Computed values

LAK with a full core hole on r2SCAN geometries predicts that an O atom (neighbours Ga at 1.81 Å (which has 4 O), In at 2.09 Å (5 O), In at 2.15 Å (5 O), Zn at 2.37 Å (5 O)) in a-InGaZnO₄ at a low density of 5.53 g/cm³ (quenched structure 8, no defects, broadening of 1 eV, energy axis shifted so the ZnO peak matches experiment) (remark: not checked against measurements; a learned potential made the glass) has an O K-edge absorption cross section at the 1st of 2 peaks of 0.77 Mb and an O K-edge absorption cross section at the 2nd of 2 peaks of 0.96 Mb.